DFT results

orthorhombic La-Pd-Cu-Al compound La₂PdCu₃Al₄ (C222, No. 21), Li at the Cu position (4-fold site), 1 out of 9
functional: SevenNet-0 (machine-learned potential)
ΔE_sub: 0.25 eV

IrGa4Al (I4/mcm), Sn substituting for Ga, 1 in 16
functional: r2SCAN+D3(BJ)-ATM
remark: doubtful: it includes the strain energy of another functional's geometry
ΔE_sub: 0.18 eV

tetragonal scheelite bismuth orthovanadate, Ag at the vanadium position, 1 out of 4
functional: r2SCAN+rVV10
ΔE_sub: 11.76 eV

monoclinic In₈As₅Sb₃ (Pm, No. 6), Ti at the In position (site 8 of 8), 1 out of 16
functional: r2SCAN
ΔE_sub: 0.27 eV

orthorhombic Ti₇As₂S₂ (Imm2, No. 44), O at the S position, 1 out of 6
functional: MACE-MPA-0 (machine-learned potential)
ΔE_sub: -0.54 eV

cubic Rh-Co compound Rh₇Co (Fm-3m, No. 225), Fe at the Co position, 1 out of 4
functional: r2SCAN
remark: not the ground state
ΔE_sub: -0.55 eV

monoclinic SrBaGeSe₄ (P2₁/m, No. 11), In at the Ge position, 1 out of 4
functional: r2SCAN+rVV10
remark: doubtful: it includes the strain energy of another functional's geometry
ΔE_sub: 0.25 eV

trigonal Pd-In compound Pd₂In₃ (P-3m1, No. 164), Ta at the Pd position, 1 out of 12
functional: HSE06
remark: doubtful: it includes the strain energy of another functional's geometry
ΔE_sub: 3.32 eV

tetradymite-type Sb₂SeTe₂, Ag at the Sb position, 1 out of 14
functional: PET-MAD-S 1.6+D3(BJ) (machine-learned potential)
ΔE_sub: 0.37 eV

rhombohedral cadmium carbodiimide (CdCN₂) (R-3m, No. 166), Ge at the Cd position, 1 out of 16
functional: PBEsol
ΔE_sub: 0.86 eV

CaPdBN (P4/nmm), Sr substituting for Ca, 1 in 16
functional: WC
remark: doubtful: it includes the strain energy of another functional's geometry
ΔE_sub: 0.25 eV

triclinic AlIn₅NP₅ (P1, No. 1), C at the N position, 1 out of 4
functional: PBEsol+D3
remark: doubtful: it includes the strain energy of another functional's geometry
ΔE_sub: 2.68 eV

monoclinic titanium hafnium tantalum selenide (TiHf₂TaSe₈) (P2/m, No. 10), Bi at the Hf position (site 1 of 2), 1 out of 4
functional: r2SCAN+D3(BJ)
ΔE_sub: 4.79 eV

delafossite copper(I) aluminate (R-3m, No. 166), Co at the Al position, 1 out of 16
functional: PBEsol
ΔE_sub: 4.74 eV

Fe2CoNi9 (P4/mmm), Al substituting for Co, 1 in 4
functional: r2SCAN
ΔE_sub: -1.67 eV

monoclinic AgNCO (P2₁/m, No. 11), Bi at the C position, 1 out of 8
functional: r2SCAN
remark: doubtful: it includes the strain energy of another functional's geometry
ΔE_sub: 3.62 eV